DFT results

According to r²SCAN+rVV10, Cs3BS3 (P2_1/c, #14) has a nearest neighbours (B–S) of 1.83 Å, a nearest neighbours (Cs–B) of 3.34 Å and a nearest neighbours (Cs–S) of 3.41 Å.